First-principles data

[r2SCAN] Rh2PtSn4 [C2/m]: interband part of Im ε(ω) at a photon energy of 0.5 eV = 35, interband part of Im ε(ω) at a photon energy of 0.75 eV = 32, interband part of Im ε(ω) at a photon energy of 1 eV = 29, interband part of Im ε(ω) at a photon energy of 1.25 eV = 31, interband part of Im ε(ω) at a photon energy of 1.5 eV = 25, interband part of Im ε(ω) at a photon energy of 2 eV = 20
[r2SCAN+rVV10] RbTlGa2Br8 [R-3]: principal EFG component V_zz at the Rb site = -2.14 ×10²¹ V/m², asymmetry parameter of the electric field gradient at Rb = 0.00, absolute value of eQV_zz/h at the rubidium nucleus = 6.90 MHz, highest NQR transition frequency for Rb = 3.45 MHz, principal EFG component V_zz at the Tl site = 0.37 ×10²¹ V/m², asymmetry parameter of the electric field gradient at Tl = 0.00
[r2SCAN+rVV10] ScCsP2Se3S4 [C2]: VB1–VB2 splitting = 0.08 eV
[r2SCAN+rVV10] CrBiTe2 [R-3m]: shear modulus of elasticity = 12.3 GPa, modulus of elasticity = 34.2 GPa, Poisson's ratio ν = 0.39, crystallographic density D_x = 7.28 g cm⁻³, B = 47.5 GPa, A_U = 7.1
[r2SCAN+U] InMnAgCl6 [P4_2nm]: principal EFG component V_zz at the Ag site = 0.73 ×10²¹ V/m², asymmetry parameter of the electric field gradient at Ag = 0.52, principal EFG component V_zz at the Mn site = 1.28 ×10²¹ V/m², asymmetry parameter of the electric field gradient at Mn = 0.44, absolute value of eQV_zz/h at the manganese nucleus = 10.2 MHz, highest NQR transition frequency for Mn = 2.97 MHz
[r2SCAN+U] UBe2Ba2O6 [R-3m]: m(U) = 1.67 μB
[r2SCAN] Ga2Ag4Cu [Cmmm]: ρλ along the worst axis = 21.8 ×10⁻¹⁶ Ω m²
[r2SCAN + spin-orbit coupling] Fr2B2S5 [Cmcm]: SOC-corrected r2SCAN band gap = 2.75 eV
[r2SCAN+U] NiLi5Si2O8 [C2]: nearest-neighbour bond length d(Si–O) = 1.60 angstrom, nearest-neighbour bond length d(Ni–O) = 1.83 angstrom, nearest-neighbour bond length d(Li–O) = 1.86 angstrom
[r2SCAN+U+rVV10] Cs2SrCrCl6 [I4/mmm]: ΔE_f = -2.20 eV per atom
[r2SCAN] YTlK2F6 [R3]: average electron effective mass = 1.30 m_e
[r2SCAN+rVV10] C9H10N4O3 [P-1]: mean Bader atomic volume of carbon = 7.7 Å3, mean Bader atomic volume of hydrogen = 5.9 Å3, mean Bader atomic volume of oxygen = 15.2 Å3, mean Bader atomic volume of nitrogen = 16.1 Å3
[r2SCAN] Zn2Pd4TiHf [P4/mmm]: density of states at the Fermi energy = 0.59 per eV per atom
[r2SCAN] In3Au2CuSc3 [P-62m] (remark: metallic, and in good metals electrons carry most of the heat): B/G ratio = 1.78, v_l = 4.50 km/s, S-wave velocity V_S = 2.55 km/s, average sound speed v_avg = 2.84 km/s, Θ_D = 313 K, minimum lattice contribution to the thermal conductivity = 0.74 W/m-K
[HSE06] TiCs2Se2S [P-1]: calculated min. direct gap = 2.22 eV, calculated fundamental gap including spin–orbit effects = 2.20 eV
[r2SCAN] Mo2Ho2C3 [C2/m]: reflectance at 450 nm = 37 %, reflectance at 550 nm = 45 %, reflectance at 633 nm = 50 %, reflectance at 650 nm = 50 %
[r2SCAN] CaRh2Ga2B [P4/mmm]: ratio of absorption cross-section to particle volume for a small sphere suspended in water at wavelengths of 400 to 700 nm = 18 μm²/μm³, ratio of absorption cross-section to particle volume for a small sphere suspended in water at wavelengths of 700 to 1350 nm = 6.5 μm²/μm³
[r2SCAN] Rh7Er4Ge6 [Im-3m]: bulk modulus K = 152 GPa
[r2SCAN] NiRhCu2 [P4mm]: μ_0M_s = 0.37 T, spin polarization at the Fermi level = -31 %
[r2SCAN] Ir2FeMn [P4/mmm]: ratio of absorption cross-section to particle volume for a small sphere suspended in water at wavelengths of 400 to 700 nm = 6.8 μm²/μm³, ratio of absorption cross-section to particle volume for a small sphere suspended in water at wavelengths of 700 to 1350 nm = 2.7 μm²/μm³
[r2SCAN] Au4Mg3Ge [R-3m]: interband part of Im ε(ω) at a photon energy of 3 eV = 7.5, interband part of Im ε(ω) at a photon energy of 5 eV = 3.3
[r2SCAN] KVO8I2 [P2_1/c]: ΔE_f = -1.22 eV per atom
[r2SCAN] SnTa3C2 [P6_3/mmc]: avg. Bader charge (Ta) = 1.53 e, avg. Bader charge (Sn) = -0.60 e, avg. Bader charge (C) = -1.99 e
[r2SCAN] Au2FeZr5 [Pbam]: antiferromagnetic-to-paramagnetic transition temperature = 25 K, mean-field ordering temperature = 34 K, Curie–Weiss θ = 6.1 K, total magnon bandwidth W_mag = 101 meV, highest magnon speed = 28 km/s, lowest spin-wave speed c_min = 19 km/s